First-principles data

According to r2SCAN+rVV10, Ce2KSe4 [Imma] has a per-atom electron population of the occupied K(3p) states of 6.0, a barycentre of the filled part of the K 3p band referenced to the Fermi energy of -13.53 eV, a per-atom electron population of the occupied Ce(5d) states of 1.9, a per-atom electron population of the occupied Ce(4f) states of 1.2, a barycentre of the filled part of the Ce 4f band referenced to the Fermi energy of -0.66 eV and a per-atom electron population of the occupied Se(4p) states of 4.6. According to r2SCAN+rVV10, AgHg2AlTe4 [I-42m] has a G-modulus of 14.9 GPa, a Young's modulus of 40.3 GPa, a lateral contraction ratio ν of 0.35, a crystallographic density D_x of 6.70 g/cm3, a K of 46.2 GPa and a universal elastic anisotropy index of 0.98.